{"compound": "Aurivillius-phase Bi₂O₉SrTa₂", "space_group": "Cmc2₁", "system": "Li atom occupying a Sr lattice site (Li(Sr)), growth conditions most conducive to defect formation", "method": "r2SCAN with HSE06 band edges", "formation energy with Fermi level in mid gap [eV]": 0.81}
{"compound": "trigonal I₃Sb", "system": "Te atom occupying an I lattice site (Te(I)), assuming phase equilibrium with the bulk decomposition products", "method": "r2SCAN+rVV10 with HSE06 band edges", "remark": "further charges may be stable", "formation energy with Fermi level in mid gap [eV]": 0.26}
{"compound": "H-type La2Si2O7", "space_group": "P-1", "system": "C on O's site, site 2i at 0.3 0.9 0.98, in the growth that favours it most", "method": "r2SCAN with HSE06 band edges", "remark": "further charges may be stable", "formation energy with Fermi level in mid gap [eV]": 3.53}
{"compound": "Al₂B₂BaO₇", "space_group": "R32", "system": "Si atom occupying an Al lattice site (Si(Al)), growth conditions most conducive to defect formation", "method": "r2SCAN with HSE06 band edges", "formation energy with Fermi level in mid gap [eV]": -0.12}